First-principles data

r2SCAN predicts that Cr₃Cu₂NiSe₈ (space group R3̄m, rhombohedral) has a states at the Fermi level per eV per atom of its element (Cu 3d) of 0.26, a states at the Fermi level per eV per atom of its element (Ni 3d) of 0.35, a states at the Fermi level per eV per atom of its element (Cr 3d) of 0.16 and a states at the Fermi level per eV per atom of its element (Se 4p) of 0.34. r2SCAN predicts that Ca2Pt4SnSi3 (space group P-4m2) has a states at the Fermi level per eV per atom of its element (Ca 3d) of 0.30, a states at the Fermi level per eV per atom of its element (Pt 5d) of 0.29, a states at the Fermi level per eV per atom of its element (Sn 5s) of 0.036, a states at the Fermi level per eV per atom of its element (Sn 5p) of 0.28 and a states at the Fermi level per eV per atom of its element (Si 3p) of 0.38. r2SCAN predicts that NiRh4Ga3 (space group R-3m) has a states at the Fermi level per eV per atom of its element (Ni 3d) of 1.56, a states at the Fermi level per eV per atom of its element (Rh 4d) of 0.51, a states at the Fermi level per eV per atom of its element (Ga 4s) of 0.013 and a states at the Fermi level per eV per atom of its element (Ga 4p) of 0.079. r2SCAN gives Ge₄Ni₄Y₃ (space group Immm, orthorhombic) a states at the Fermi level per eV per atom of its element (Y 4d) of 0.66, a states at the Fermi level per eV per atom of its element (Ni 3d) of 0.66, a states at the Fermi level per eV per atom of its element (Ge 4s) of 0.022 and a states at the Fermi level per eV per atom of its element (Ge 4p) of 0.40. r2SCAN predicts that CoPtRuTa (space group Pmmm, orthorhombic) has a states at the Fermi level per eV per atom of its element (Ta 5d) of 0.33, a states at the Fermi level per eV per atom of its element (Co 3d) of 0.54, a states at the Fermi level per eV per atom of its element (Ru 4d) of 0.51 and a states at the Fermi level per eV per atom of its element (Pt 5d) of 0.21. r2SCAN gives AgPd₂Y₂ (space group P4/mbm, tetragonal) a states at the Fermi level per eV per atom of its element (Y 4d) of 0.79, a states at the Fermi level per eV per atom of its element (Pd 4d) of 0.11 and a states at the Fermi level per eV per atom of its element (Ag 4d) of 0.041. r2SCAN gives AsGe₃La₂Pd₄ (space group P4mm, tetragonal) a states at the Fermi level per eV per atom of its element (La 5d) of 0.62, a states at the Fermi level per eV per atom of its element (La 4f) of 0.086, a states at the Fermi level per eV per atom of its element (Pd 4d) of 0.30, a states at the Fermi level per eV per atom of its element (Ge 4s) of 0.050, a states at the Fermi level per eV per atom of its element (Ge 4p) of 0.37 and a states at the Fermi level per eV per atom of its element (As 4s) of 0.036. r²SCAN+rVV10 predicts that ClK₆O₃ (space group P2₁/m, monoclinic) has a states at the Fermi level per eV per atom of its element (O 2p) of 1.94 and a states at the Fermi level per eV per atom of its element (Cl 3p) of 0.007. r2SCAN predicts that Rh7Zn5B3 (space group Pmma) has a states at the Fermi level per eV per atom of its element (Rh 4d) of 0.40, a states at the Fermi level per eV per atom of its element (Zn 3d) of 0.011 and a states at the Fermi level per eV per atom of its element (B 2p) of 0.14. r2SCAN gives AlMnPd₄ (space group Cmmm, orthorhombic) a states at the Fermi level per eV per atom of its element (Mn 3d) of 0.15, a states at the Fermi level per eV per atom of its element (Pd 4d) of 0.18 and a states at the Fermi level per eV per atom of its element (Al 3p) of 0.29. r2SCAN gives Sr2Rh3AgSn4 (space group P-4m2) a states at the Fermi level per eV per atom of its element (Sr 4d) of 0.49, a states at the Fermi level per eV per atom of its element (Rh 4d) of 0.68, a states at the Fermi level per eV per atom of its element (Ag 4d) of 0.075, a states at the Fermi level per eV per atom of its element (Sn 5s) of 0.050 and a states at the Fermi level per eV per atom of its element (Sn 5p) of 0.51. r2SCAN predicts that CaO₁₂Sr₄Ta₃ (space group Im3̄m, cubic) has a states at the Fermi level per eV per atom of its element (Sr 4d) of 0.068, a states at the Fermi level per eV per atom of its element (Ca 3d) of 0.18, a states at the Fermi level per eV per atom of its element (Ta 5d) of 1.26 and a states at the Fermi level per eV per atom of its element (O 2p) of 0.058. r2SCAN gives Bi₂OSc₄ (space group I4/mmm, tetragonal) a states at the Fermi level per eV per atom of its element (Sc 3d) of 0.80, a states at the Fermi level per eV per atom of its element (Bi 6s) of 0.003, a states at the Fermi level per eV per atom of its element (Bi 6p) of 0.040 and a states at the Fermi level per eV per atom of its element (O 2p) of 0.036. r2SCAN gives Ti2NbGe2 (space group P4/mbm) a states at the Fermi level per eV per atom of its element (Ti 3d) of 0.69, a states at the Fermi level per eV per atom of its element (Nb 4d) of 0.60, a states at the Fermi level per eV per atom of its element (Ge 4s) of 0.005 and a states at the Fermi level per eV per atom of its element (Ge 4p) of 0.10. r2SCAN predicts that CuSc₈Te₃ (space group Pm, monoclinic) has a states at the Fermi level per eV per atom of its element (Sc 3d) of 1.07, a states at the Fermi level per eV per atom of its element (Cu 3d) of 0.14, a states at the Fermi level per eV per atom of its element (Te 5s) of 0.007 and a states at the Fermi level per eV per atom of its element (Te 5p) of 0.047. r2SCAN predicts that CoW₂ (space group I4/mcm, tetragonal) has a states at the Fermi level per eV per atom of its element (W 5d) of 0.70 and a states at the Fermi level per eV per atom of its element (Co 3d) of 0.74.